Calculated properties

Formula & Space group & System & Functional & Remark & Defect formation energy [eV] \\
\hline
MnIr3 & Pm-3m & neutral Ir vacancy, 32-atom cell, Ir-rich & DFT (PBEsol) & - & 2.43 \\
Ga5AlN6 & C222 & neutral N vacancy (next to 4 Ga), 24-atom cell, from the pure elements & DFT (LDA) & doubtful: it includes the strain energy of another functional's geometry & 4.16 \\
Hf1 S3 Se5 Sn3 & #156 & neutral Sn-on-Se antisite (SnSe) (site 3 of 5), supercell size: 36 atoms, reference: pure elements & r2SCAN+D3(BJ) & doubtful: it includes the strain energy of another functional's geometry & 1.32 \\
Ga8 Ni6 Zn1 & #148 & neutral vacant Ga site (VGa) (6-fold site), supercell size: 30 atoms, reference: pure elements & DFT (PBEsol) & - & 2.34 \\
Ga1 In1 Se2 & #156 & neutral vacant Ga site (VGa) (site 2 of 2), supercell size: 32 atoms, reference: pure elements & DFT (LDA) & doubtful: it includes the strain energy of another functional's geometry & 2.24 \\
Al8 P5 Sb3 & #38 & neutral P self-interstitial (P_i), supercell size: 32 atoms, reference: pure elements & rSCAN & doubtful: it includes the strain energy of another functional's geometry & 2.69 \\
Ga3 In5 Se7 Te1 & #6 & neutral vacant Se site (VSe) (site 3 of 7), supercell size: 32 atoms, reference: pure elements & HSE06+D3(BJ) & doubtful: it includes the strain energy of another functional's geometry & 2.85 \\
Ag5 Al1 Au2 & #55 & neutral Al-on-Ag antisite (AlAg) (site 1 of 3), supercell size: 32 atoms, reference: pure elements & PET-MAD-S 1.6 (machine-learned potential) & - & -0.20 \\